Simulation summary

crystal, space group, method, remark, result
As4Fe2IrNiTaTi3, #25, r2SCAN, without LO-TO splitting, highest zone-center phonon frequency 376 cm-1
S8Te6W7, #174, r2SCAN+rVV10, -, formation energy -0.5 eV/atom